Calculated properties

## La2MgIrO6 (space group P21/c)
r²SCAN results
reaction energy for O$_2$ evolution: 3.44 eV per molecule
first-step weight loss due to O$_2$ release: 5.4 %

## Sn$_3$Ni$_3$Li$_4$Sb$_2$O$_{16}$ (space group Cm, monoclinic)
r2SCAN+U results
remark: the crystal is unstable
reaction energy for O$_2$ evolution: 1.81 eV per molecule

## IrNiCa$_2$O$_6$ (space group P2$_1$/c, monoclinic)
r²SCAN results
reaction energy for O$_2$ evolution: 1.70 eV per molecule
first-step weight loss due to O$_2$ release: 1.9 %

## ZnAg$_2$SiO$_4$ (space group Pc, monoclinic)
HSE06 results
remark: the crystal is unstable
reaction energy for O$_2$ evolution: 0.19 eV per molecule

## SrSn3O4 (space group P-62c)
HSE06 results
remark: the crystal is unstable
reaction energy for O$_2$ evolution: 3.83 eV per molecule

## Pd$_2$GdO$_4$ (space group I4$_1$/a, tetragonal), species: O2
r²SCAN results
reaction energy for O$_2$ evolution: 2.13 eV per molecule
first-step weight loss due to O$_2$ release: 1.8 %

## Sn$_2$La$_5$O$_{12}$ (space group C2/m, monoclinic)
r²SCAN results
remark: the crystal is unstable
reaction energy for O$_2$ evolution: -3.98 eV per molecule

## Cr$_2$ScLiO$_8$ (space group C2/m, monoclinic), species: O2
r2SCAN+U results
reaction energy for O$_2$ evolution: 0.81 eV per molecule
first-step weight loss due to O$_2$ release: 8.5 %